fluorinated monoclinic HfO2(-111) surface (18.3 F/nm²), C atom (bonded to 3 H and N; 1.7 Å above the adsorbate-free surface's top heavy atom) of intact adsorbed HfCp(NMe2)3, coverage 0.76 × 10¹⁴ cm⁻²
functional: r²SCAN on r²SCAN+rVV10 geometries
remark: the surface is metastable, as it has a lower form; a bond of the surface opens
Bader charge of C (ground state): 0.39 e
Bader charge of C (with the core hole, counting its charge): -0.75 e
adsorbate's gain of Bader electrons with the core hole (which overstates the charge transfer): 0.06

w-AlN, vacancy–boron defect pair (V_N–B_Al), charge 0, Cs symmetry, atom: the defect's B, with 3 N as neighbours
functional: PBEsol at r²SCAN's lattice
single-atom (Einstein) wavenumber (stiffest axis, with all other atoms held): 701 cm-1

hydroxylated α-Al2O3(0001), with 15.3 bridging OH per nm², C atom (in a molecule with no bond to the surface; bonded to H and 2 N; C-N 1.33 to 1.34 Å) of intact adsorbed 1,2,4-triazole, coverage 0.73 per nm²
functional: r²SCAN+rVV10
bond length C-H: 1.08 Å
height above the adsorbate-free surface's top heavy atom: 3.7 Å

Ta2AlC (space group P6_3/mmc), rhodium atom occupying an aluminum lattice site
functional: PBEsol on r²SCAN geometries
remark: not checked against measurements
solution energy (against bulk Rh and bulk Al): 0.39 eV